* Ni monovacancy in a-Ni₆₀Nb₄₀, mean over sites: DFT-r2SCAN (remark: not checked against measurements; a learned potential made the glass; only 2 sites gave a value; sites were chosen for an easy hop of the host's atom) vacancy hopping barrier through exchange with a neighbouring Ni atom 0.33 eV